Within PET-OMat-S (machine-learned potential), LaYPdCu (F-43m) is found to have a volume per atom of 23.1 Å³/atom. Within HISS, Sc4CNS2 (P2/m) is found to have a volume per atom of 14.6 Å³/atom. trigonal TiSiC2 (P3m1) was studied in DFT (PBEsol), where its volume per atom equals 11.5 Å³/atom. Within r2SCAN+rVV10, Sr2Te5Se (Cmm2) is found to have a volume per atom of 32.1 Å³/atom. Within MACE-MPA-0 (machine-learned potential), hexagonal CuCoAl (P-62m) is found to have a volume per atom of 12.1 Å³/atom. Within DFT (PBEsol), monoclinic SrY2F8 (C2) is found to have a volume per atom of 12.8 Å³/atom. orthorhombic BaMgLa2O5 (Immm) was studied in optPBE-vdW, where its volume per atom equals 15.9 Å³/atom. monoclinic Sn6Se11S (Cm) was studied in r2SCAN+D3(BJ), where its volume per atom equals 26.0 Å³/atom. Within SevenNet-0 (machine-learned potential), rhombohedral Ag2GaAl4 (R-3m) is found to have a volume per atom of 17.1 Å³/atom. Hf4Zr2C3O2 (C2) was studied in HSE12s, where its volume per atom equals 13.3 Å³/atom. Within DFT (r2SCAN), rhombohedral Pd4Co3CuO8 (R-3m) is found to have a volume per atom of 10.5 Å³/atom. LaSnO (P4/nmm) was studied in rev-vdW-DF2, where its volume per atom equals 23.2 Å³/atom. orthorhombic ordered Zr0.5Ti0.5AuIn2 (Cmmm) was studied in SevenNet-0 (machine-learned potential), where its volume per atom equals 20.7 Å³/atom. monoclinic Na3HClF (C2/m) was studied in HSEsol, where its volume per atom equals 16.2 Å³/atom. rhombohedral SrCaNiZn (R3m) was studied in MACE-MPA-0 (machine-learned potential), where its volume per atom equals 29.5 Å³/atom. Within MACE-MPA-0 (machine-learned potential), cubic Ni6Ga2N (Fm-3m) is found to have a volume per atom of 11.1 Å³/atom.